{"compound": "α-Ga(010) surface", "system": "11.5 Å thin film", "method": "DFT-PBEsol", "surface energy [J m-2]": 1.0, "lab value": "Ga (Cmce): mean surface energy = 0.77 J/m² (293 K)"}
{"compound": "Ga2AuBi3(11-20) surface", "space_group": "P6/mmm, No. 191", "system": "5.4 Å thin film", "method": "DFT-PBEsol", "surface energy [J m-2]": 0.4}
{"compound": "L21 LuAu2In(110) surface", "system": "9.8 Å thin film", "method": "DFT-PBE", "mean nearest-neighbour distance [Å]": 2.970, "distance between the top and bottom atomic planes of the slab [Å]": 7.617, "separation of the closest pair of atoms [Å]": 2.945}
{"compound": "HfZrCN", "space_group": "P3m1, No. 156", "system": "Na substitutional on Hf (Na_Hf), substituted fraction x = 1/9", "method": "DFT (r2SCAN)", "DOS near E_F (about ±0.4 eV) [states/eV per atom]": 0.272}